Computed values

| Formula | System | Method | Near-Fermi-level density of states (DOS, window half-width ≈ 0.2 eV) [states/eV per atom] |
|---|---|---|---|
| Ti4Ir3 | (10-10) film, about 13 Å thick, with Hf for the outermost Ti | HISS | 0.371 |